DFT results

formula & symmetry & theory & energy of formation [eV/atom] \\
\hline
Sc3HfAs4 & #65 & r2SCAN & -1.50 \\
Y5Cu2Au3Al15 & #107 & r2SCAN & -0.58 \\